## Sc3Cu2Hg (space group P4/mmm)
PET-OMAD-S (machine-learned potential) results
GH: 38.96 GPa
Hill-averaged Young's modulus: 101.6 GPa
elastic stiffness coefficient c11: 122.6 GPa
elastic stiffness coefficient c12: 64.12 GPa
elastic stiffness coefficient c13: 71.87 GPa
elastic stiffness coefficient c33: 116.7 GPa

## LaLuN2 (space group P4/mmm)
DFT-PBEsol results
GH: 95.21 GPa
Hill-averaged Young's modulus: 235.2 GPa
elastic stiffness coefficient c11: 265.4 GPa
elastic stiffness coefficient c12: 86.27 GPa
elastic stiffness coefficient c13: 84.92 GPa
elastic stiffness coefficient c33: 290.2 GPa

## Mg3Al2O6 (space group R3m)
DFT-r2SCAN results
GH: 59.79 GPa
Hill-averaged Young's modulus: 160.3 GPa
elastic stiffness coefficient c11: 254.2 GPa
elastic stiffness coefficient c12: 155.9 GPa
elastic stiffness coefficient c13: 98.91 GPa

## Zr8In4GaSn3 (space group I4/mmm)
PET-OMat-S (machine-learned potential) results
GH: 34.74 GPa
Hill-averaged Young's modulus: 92.74 GPa
elastic stiffness coefficient c11: 154.7 GPa
elastic stiffness coefficient c12: 49.51 GPa
elastic stiffness coefficient c13: 72.55 GPa
elastic stiffness coefficient c33: 144.9 GPa

## MgCd (space group P4/mmm)
MACE-MPA-0 (machine-learned potential) results
GH: 11.36 GPa
Hill-averaged Young's modulus: 30.89 GPa
total energy with respect to the Pmma structure: 9.29 meV/atom
Hill-averaged Poisson ratio: 0.360
polycrystalline longitudinal sound velocity: 3.147 km s⁻¹
polycrystalline transverse sound velocity: 1.473 km s⁻¹

## Ge4SSe2Te (space group R3m)
PET-MAD-S 1.6 (machine-learned potential) results
GH: 22.30 GPa
Hill-averaged Young's modulus: 54.17 GPa
elastic stiffness coefficient c11: 84.59 GPa
elastic stiffness coefficient c12: 23.79 GPa
elastic stiffness coefficient c13: 23.19 GPa
elastic stiffness coefficient c33: 26.28 GPa

## CsScMnBr6 (space group P312)
PET-OMat-S (machine-learned potential) results
GH: 5.38 GPa
Hill-averaged Young's modulus: 14.14 GPa
elastic stiffness coefficient c11: 26.28 GPa
elastic stiffness coefficient c12: 10.83 GPa
elastic stiffness coefficient c13: 8.16 GPa
elastic stiffness coefficient c33: 13.74 GPa

## Co2NiGa (space group P4/mmm)
PET-OMat-S (machine-learned potential) results
remark: doubtful: the cell is unstable against strain in DFT
GH: 56.90 GPa
Hill-averaged Young's modulus: 153.7 GPa
elastic stiffness coefficient c11: 215.5 GPa
elastic stiffness coefficient c12: 175.8 GPa
elastic stiffness coefficient c13: 140.6 GPa
elastic stiffness coefficient c33: 209.3 GPa